Computed values

Q: What does PBE+D3(BJ) give for a sheet of Bi2Te3 (R-3m) (2 layers)?
A: The cleavage energy is 0.46 J/m2.

Q: What does PBE+D3(BJ) give for a two-dimensional structure of InSb (No. 129) (3 layers thick)?
A: The cleavage energy is 0.89 J/m2.